{"formula": "TiSiC2", "sg": "P-4m2", "xc": "mBJ", "calculated smallest valence-to-conduction band gap at the same k-point [eV]": 0.991}
{"formula": "HfWRuC", "sg": "P-6m2", "xc": "SevenNet-l3i5 (machine-learned potential)", "volume [A^3/atom]": 13.9}
{"formula": "Nb2MoAl", "sg": "Ama2", "xc": "GGA-PBEsol", "near-Fermi-level density of states (DOS, window half-width ≈ 0.2 eV) [states/eV per atom]": 1.225}
{"formula": "CsYIn2Br6", "sg": "R3", "xc": "HSE", "remark": "doubtful: two programs disagree under PBEsol", "calculated smallest valence-to-conduction band gap at the same k-point [eV]": 4.083}
{"formula": "W3Ru", "sg": "Fm-3m", "xc": "OFR2", "volume [A^3/atom]": 15.3}
{"formula": "tricalcium diphosphide (Ca3P2)", "sg": "P-3m1", "xc": "PBE0", "calculated VBM–CBM gap [eV]": 2.26}
{"formula": "In3AlAs3Sb", "sg": "Pmm2", "xc": "SCAN", "remark": "doubtful: it includes the strain energy of another functional's geometry", "E_f [eV atom⁻¹]": -0.31}
{"formula": "SrVNiAs2", "sg": "I-4m2", "xc": "GGA-PBEsol", "total magnetic moment per atom [μ_B/atom]": 0.20}